Computed values

## α-cristobalite SiO2(101) with 4.9 single silanols per nm², Cl atom (in CHCl3MoO2; bonded to Mo; Cl-Mo 2.29 Å; one of 2 alike) of the adsorbed product of the step O-MoCl4* + HCOOH → O-MoCl3(O2CH)* + HCl (earlier: MoCl5 binds at O-H and loses Cl as HCl), coverage 0.61 per nm²
PBEsol ΔSCF on r2SCAN+rVV10 geometries results
remark: its lab check passed, but had no case like this; the product may have lower forms
Cl 2p3/2 XPS binding energy referred to the vacuum level of the surface before adsorption and calibrated to a single measured peak: 204.84 eV

## hydroxylated α-Al2O3(0001), with 15.3 bridging OH per nm², Cl atom (bonded to Sn; accepting an H bond from O; one of 4 alike) of intact adsorbed SnCl4, coverage 0.73 per nm²
r2SCAN ΔSCF on r2SCAN+rVV10 geometries results
remark: its lab check passed, but had no case like this; a bond of the surface opens
Cl 2p3/2 XPS binding energy referred to the vacuum level of the surface before adsorption and calibrated to a single measured peak: 203.44 eV

## bare Mo(110), Cl atom (bonded to Mo, and to 3 Mo of the surface; one of 2 alike) of intact adsorbed MoCl5, coverage 0.89 per nm²
PBEsol ΔSCF on r2SCAN+rVV10 geometries results
remark: its lab check passed, but had no case like this; may be in another magnetic state; at best metastable, as a reacted form is lower
Cl 2p3/2 core-level binding energy (CLBE, Fermi-level reference, aligned to one measured peak): 199.54 eV

## pristine (001) facet of C54-type TiSi₂, Cl atom (bonded to Al, and to Ti of the surface; one of 3 alike) of intact adsorbed AlCl3, coverage = 0.64/nm2
PBEsol ΔSCF on r2SCAN+rVV10 geometries results
remark: its lab check passed, but had no case like this; the thin slab distorts; the surface is metastable, as it has a lower form; at best metastable, as a reacted form is lower; a bond of the surface opens
Cl 2p3/2 core-level binding energy (CLBE, Fermi-level reference, aligned to one measured peak): 199.30 eV